Computed values

crystal  symmetry  case  method  remark  result
CdPdCa2 (010) surface  Amm2, No. 38  t_film = 4.2 Å  revPBE  -  E_vac − EF 2.76 eV
MoWSSe3  Cm, No. 8  nanosheet, 2L  PBE+D3(BJ)  doubtful  me* 1.05 mₑ